Computed values

LDA run on ordered Sn0.5Ge0.4Si0.1 (Cm, No. 8), neutral point defect V_Sn (site 5 of 5), supercell of 30 atoms finished: near-Fermi-level density of states (DOS, window half-width ≈ 0.4 eV) = 0.278 states/eV per atom
HSE06 run on magnesium copper zinc phosphide Mg3Cu2Zn2P4 (P-3m1, No. 164), neutral point defect V_Zn, supercell of 33 atoms finished: near-Fermi-level density of states (DOS, window half-width ≈ 0.4 eV) = 0.159 states/eV per atom